Computed values

| crystal | space group | method | result | expt. |
|---|---|---|---|---|
| TaInSe2 | P-6m2 | DFT-PBE | ρ 7.675 g/cm³; mean distance to the closest neighbouring atom 2.721 Å; lattice parameter a 3.456 Å; c-axis length 9.493 Å; mean distance d_avg of the 3 nearest atoms from the Se site 2.603 Å | - |
| AuAg2Sn | P-6m2 | DFT-PBEsol | ρ 10.46 g/cm³; mean distance to the closest neighbouring atom 2.775 Å; lattice parameter a 4.183 Å; c-axis length 5.568 Å; mean distance d_avg of the 8 nearest atoms from the Ag site 2.786 Å | - |
| L21 CuNi2Sn | - | DFT-PBEsol | ρ 9.703 g/cm³; mean distance to the closest neighbouring atom 2.554 Å; lattice parameter a 5.898 Å; mean distance d_avg of the 8 nearest atoms from the Cu site 2.554 Å | a = 5.934 Å (D0_3) |
| NbMoS4 | Pm | PBE+D3(BJ) | ρ 4.987 g/cm³; mean distance to the closest neighbouring atom 2.416 Å; lattice parameter a 5.608 Å; cell parameter along the b axis 3.232 Å; c-axis length 6.121 Å; conventional-cell β 107.9 ° | - |
| AuAlPt2F12 | P-1 | DFT (r2SCAN) | ρ 6.657 g/cm³; mean distance to the closest neighbouring atom 1.899 Å; lattice parameter a 4.872 Å; cell parameter along the b axis 5.282 Å; c-axis length 9.536 Å; mean distance d_avg of the 6 nearest atoms from the Au site 2.334 Å | - |
| Cs2RuCl6 | Fm-3m | DFT-PBEsol | ρ 3.740 g/cm³; mean distance to the closest neighbouring atom 2.602 Å; lattice parameter a 10.10 Å; mean distance d_avg of the 6 nearest atoms from the Ru site 2.323 Å | - |
| TiSi3C4 | P3m1 | DFT-PBEsol | ρ 3.398 g/cm³; mean distance to the closest neighbouring atom 1.908 Å; lattice parameter a 3.127 Å; c-axis length 10.40 Å; mean distance d_avg of the 4 nearest atoms from the Ti site 2.002 Å | - |
| SnZnO2 | P-4m2 | DFT-PBE | ρ 5.698 g/cm³; mean distance to the closest neighbouring atom 2.105 Å; lattice parameter a 3.490 Å; c-axis length 5.171 Å; mean distance d_avg of the 4 nearest atoms from the Sn site 2.335 Å | - |
| LaLuCu2O4 | C2/m | DFT-PBE | ρ 6.376 g/cm³; mean distance to the closest neighbouring atom 1.951 Å; lattice parameter a 11.60 Å; cell parameter along the b axis 3.630 Å; c-axis length 6.346 Å; conventional-cell β 100.1 ° | - |
| Sn2Zn3O5 | Imm2 | DFT-PBE | ρ 5.672 g/cm³; mean distance to the closest neighbouring atom 2.023 Å; lattice parameter a 3.381 Å; cell parameter along the b axis 17.79 Å; c-axis length 5.000 Å; mean distance d_avg of the 4 nearest atoms from the Sn site 2.398 Å | - |
| AlCoPtNi | Pmmm | DFT-PBEsol | ρ 11.55 g/cm³; mean distance to the closest neighbouring atom 2.566 Å; lattice parameter a 3.607 Å; cell parameter along the b axis 3.650 Å; c-axis length 3.711 Å; mean distance d_avg of the 12 nearest atoms from the Al site 2.585 Å | - |
| GaAlNP | Pmm2 | DFT (r2SCAN) | ρ 3.889 g/cm³; mean distance to the closest neighbouring atom 2.066 Å; lattice parameter a 3.487 Å; cell parameter along the b axis 3.536 Å; c-axis length 4.906 Å; mean distance d_avg of the 6 nearest atoms from the P site 2.670 Å | - |
| ScAuGe | P4/nmm | DFT-PBE | ρ 7.852 g/cm³; mean distance to the closest neighbouring atom 2.786 Å | - |
| AgAuCd2Bi2 | R3m | DFT-PBE | ρ 9.907 g/cm³; mean distance to the closest neighbouring atom 2.952 Å; lattice parameter a 4.831 Å; c-axis length 23.58 Å; mean distance d_avg of the 4 nearest atoms from the Bi site 2.955 Å | - |
| Sc4GaN5 | C2/m | DFT-PBE | ρ 4.747 g/cm³; mean distance to the closest neighbouring atom 2.217 Å; lattice parameter a 10.45 Å; cell parameter along the b axis 3.162 Å; c-axis length 7.726 Å; conventional-cell β 118.8 ° | - |
| FeAgGa2 | Amm2 | DFT-PBE | ρ 8.124 g/cm³; mean distance to the closest neighbouring atom 2.618 Å; lattice parameter a 4.307 Å; cell parameter along the b axis 2.765 Å; c-axis length 10.41 Å; mean distance d_avg of the 8 nearest atoms from the Fe site 2.711 Å | - |